Ba4 C2 Cu1 Na1 O10 (I-42m), under an applied pressure of 12 GPa / PET-OMAD-S (machine-learned potential) / V/N 12.7 Å3/atom
CsRbLi4BiSb (Pmm2), at 8 GPa / MS2 / V/N 23.7 Å3/atom